Simulation summary

Formula  System  Functional  Remark  Result
Cu2O(100) surface bearing 5.6 bridging OH groups per nm², representing the native oxide of copper  (dimethylamino)trimethylsilane adsorbed, 1.43 nm² cell  transition-state theory on HSE06-D3(BJ)//r²SCAN+rVV10  not checked against measurements  Arrhenius activation energy for molecular desorption (250 °C) 0.97 eV; lg(k_des/s⁻¹), molecular desorption, T = 150 °C 6.2; lg(k_des/s⁻¹), molecular desorption, T = 250 °C 8.4; lg(k_des/s⁻¹), molecular desorption, T = 350 °C 9.9; lg(k_des/s⁻¹), molecular desorption, T = 450 °C 11.0
amorphous HfO2 with 6.7×10¹⁴ OH/cm²  H2O adsorbed on a full inhibitor layer of hexanethiol (bound by HexSH + OH* → C6H13S* + H2O; 4.2 per nm²), 1.19 nm² cell  transition-state theory on optB88-vdW//r²SCAN+rVV10  r2SCAN+rVV10 missed its lab check on layers' densities and losses; one patch of a glass that a learned potential made  Arrhenius activation energy for molecular desorption (250 °C) 0.55 eV; lg(k_des/s⁻¹), molecular desorption, T = 150 °C 9.5; lg(k_des/s⁻¹), molecular desorption, T = 250 °C 10.8; lg(k_des/s⁻¹), molecular desorption, T = 350 °C 11.6; lg(k_des/s⁻¹), molecular desorption, T = 450 °C 12.2
SiOCH model surface of methylated a-SiO2 (2.8 Si-CH3/nm², 1.4 OH/nm²)  HfCl4 adsorbed on a full inhibitor layer of acetic acid (bound by AcOH + OH* → C2H3O2* + H2O; 0.7 per nm²), 1.45 nm² cell  transition-state theory on ωB97M-V//r²SCAN+rVV10  not checked against measurements; one patch of a glass that a learned potential made; the slab may have a lower form; with estimated vibrations  Arrhenius activation energy for molecular desorption (250 °C) 1.05 eV; lg(k_des/s⁻¹), molecular desorption, T = 150 °C 4.5; lg(k_des/s⁻¹), molecular desorption, T = 250 °C 6.9; lg(k_des/s⁻¹), molecular desorption, T = 350 °C 8.6
clean TiN(100)  1-hexene adsorbed, 1.16 nm² cell  transition-state theory on rev-vdW-DF2//r²SCAN+rVV10  not checked against measurements; crowded by its periodic images  Arrhenius activation energy for molecular desorption (250 °C) 0.61 eV; lg(k_des/s⁻¹), molecular desorption, T = 150 °C 10.3; lg(k_des/s⁻¹), molecular desorption, T = 250 °C 11.7; lg(k_des/s⁻¹), molecular desorption, T = 350 °C 12.6
amorphous WO3, OH coverage 4.1 nm⁻² (native WOx model)  HfCl4 adsorbed on a full inhibitor layer of bis(dimethylamino)dimethylsilane (bound by SiMe2(NMe2)2 + 2 H* → SiC4H13N* + C2H7N; 2.0 per nm²), less one molecule per cell,, 1.46 nm² cell  transition-state theory on rev-vdW-DF2//r²SCAN+rVV10  not checked against measurements; one patch of a glass that a learned potential made; with estimated vibrations  Arrhenius activation energy for molecular desorption (250 °C) 1.74 eV; lg(k_des/s⁻¹), molecular desorption, T = 150 °C -2.9; lg(k_des/s⁻¹), molecular desorption, T = 250 °C 1.0; lg(k_des/s⁻¹), molecular desorption, T = 350 °C 3.7
clean (110) surface of molybdenum  bis(diethylamino)silane adsorbed on a full inhibitor layer of aniline (bound by aniline → C6H6N* + ½ H2; 2.6 per nm²), less one molecule per cell,, 1.54 nm² cell  transition-state theory on r²SCAN+rVV10  not checked against measurements; with estimated vibrations  Arrhenius activation energy for molecular desorption (250 °C) 3.04 eV; log10 of the prefactor of molecular desorption in s⁻¹ at 250 °C 20.3; lg(k_des/s⁻¹), molecular desorption, T = 150 °C -16.0; lg(k_des/s⁻¹), molecular desorption, T = 250 °C -9.1; lg(k_des/s⁻¹), molecular desorption, T = 350 °C -4.4
amorphous Si3N4, surface groups: 4.3 NH2/nm² + 4.3 NH/nm²  GeCl4 adsorbed, 1.16 nm² cell  transition-state theory on rev-vdW-DF2//r²SCAN+rVV10  not checked against measurements; includes a surface proton's move; one patch of a glass that a learned potential made; the slab has a lower form  Arrhenius activation energy for molecular desorption (250 °C) 0.90 eV; lg(k_des/s⁻¹), molecular desorption, T = 150 °C 6.3; lg(k_des/s⁻¹), molecular desorption, T = 250 °C 8.3; lg(k_des/s⁻¹), molecular desorption, T = 350 °C 9.7; lg(k_des/s⁻¹), molecular desorption, T = 450 °C 10.7
AlN(0001), with NH2 on three in four of the top Al atoms and NH3 on the rest  Hf(NO3)4 adsorbed, 1.00 nm² cell  transition-state theory on optB88-vdW//r²SCAN+rVV10  not checked against measurements; the adsorbed molecule has a nearly broken bond; the polar slab has an unscreened field  Arrhenius activation energy for molecular desorption (250 °C) 0.76 eV; lg(k_des/s⁻¹), molecular desorption, T = 150 °C 10.8; lg(k_des/s⁻¹), molecular desorption, T = 250 °C 12.5